Calculated properties

With r²SCAN, we obtain for Mn substituting for Zn (site 4 of 5) in CdZn5O6 (Pm) (1 in 10) a substitution energy E_sub of -0.47 eV.

With PET-MAD-S 1.6 (machine-learned potential), we obtain for P substituting for N in Ti3Ga2N (P4132) (1 in 4) a substitution energy E_sub of 1.53 eV.

Calculations on Cs_K (10-fold site) in K5PdO2Br (P4/mmm) (substituted fraction x = 1/20) with GGA-PBEsol yield a substitution energy E_sub of 0.07 eV.

With r²SCAN, we obtain for Cd substituting for Zn in La6CoZn2 (P-62m) (1 in 6) a substitution energy E_sub of -0.21 eV.

Calculations on Sn_Bi (site 1 of 2) in rhombohedral BaBiO3 (R-3) (substituted fraction x = 1/6) with HSE (remark: doubtful: it includes the strain energy of another functional's geometry) yield a substitution energy E_sub of -1.73 eV.

Calculations on Zn substituting for Mg in CaMgGa2 (Fm-3m) (1 in 8) with HSE (remark: doubtful: it includes the strain energy of another functional's geometry) yield a substitution energy E_sub of 0.53 eV.

With GGA-PBEsol, we obtain for B_N (site 1 of 2) in Ti8CN3 (P-4m2) (substituted fraction x = 1/6) a substitution energy E_sub of 3.97 eV.

Calculations on Si_Sn (next to 4 Ge) in SnGe (R-3m) (substituted fraction x = 1/16) with MS1 (remark: doubtful: it includes the strain energy of another functional's geometry) yield a substitution energy E_sub of 0.31 eV.

With SCAN+rVV10, we obtain for P_Se in HfSe (I41md) (substituted fraction x = 1/18) (remark: doubtful: it includes the strain energy of another functional's geometry) a substitution energy E_sub of -0.27 eV.

With HSE, we obtain for S_Se in MoCu3Se4 (P-43m) (substituted fraction x = 1/16) a substitution energy E_sub of -0.17 eV.

With LDA, we obtain for Hg_Ga in CaZn3Ga (I4mm) (substituted fraction x = 1/5) (remark: doubtful: it includes the strain energy of another functional's geometry) a substitution energy E_sub of 0.22 eV.

Calculations on Y_Sr in SrPtPd2As (C2/m) (substituted fraction x = 1/6) with HSE yield a substitution energy E_sub of -0.86 eV.

Calculations on Ga_Al in BaMgPdAl (R3m) (substituted fraction x = 1/8) with r²SCAN yield a substitution energy E_sub of -0.25 eV.

Calculations on Bi_Sb in Mg2InSbN4 (Pmn21) (substituted fraction x = 1/4) with GGA-PBEsol yield a substitution energy E_sub of 1.83 eV.

With HSE, we obtain for Li_Sn in BaSn3O4 (P-62c) (substituted fraction x = 1/12) (remark: doubtful: it includes the strain energy of another functional's geometry) a substitution energy E_sub of 0.29 eV.

With PET-OMAD-S (machine-learned potential), we obtain for Ir_In (6-fold site) in Ni2In3 (P-3m1) (substituted fraction x = 1/18) a substitution energy E_sub of 1.42 eV.

Calculations on Sb substituting for Ni in HNiOCl (Cm) (1 in 9) with BEEF-vdW (remark: doubtful: it includes the strain energy of another functional's geometry) yield a substitution energy E_sub of 0.33 eV.

Calculations on Hg_In in Y4Zn3In (R-3m) (substituted fraction x = 1/4) with HSE yield a substitution energy E_sub of 0.01 eV.

Calculations on In substituting for Sn in SnGeSi4 (P-3m1) (1 in 6) with MACE-MPA-0 (machine-learned potential) yield a substitution energy E_sub of 0.26 eV.

With r2SCAN+rVV10, we obtain for Ge substituting for Si in Y4SiAsS2 (P2/m) (1 in 4) a substitution energy E_sub of -0.43 eV.

Calculations on Ge_Al (next to 6 Al and 6 Ta) in TiTa5Al2C4 (P3m1) (substituted fraction x = 1/8) with GGA-PBEsol yield a substitution energy E_sub of 0.30 eV.

Calculations on La_Hf (site 1 of 2) in Hf2ZrTaS8 (P2/m) (substituted fraction x = 1/4) with r2SCAN+D3(BJ) yield a substitution energy E_sub of 1.35 eV.

Calculations on I_S in a sheet of InBiS (substituted fraction x = 1/12) with r2SCAN+D3(BJ)+SOC (remark: doubtful: it includes the strain energy of another functional's geometry) yield a substitution energy E_sub of 1.15 eV.

Calculations on Na_K in orthorhombic perovskite KNbO3 (substituted fraction x = 1/6) with HSE yield a substitution energy E_sub of 0.15 eV.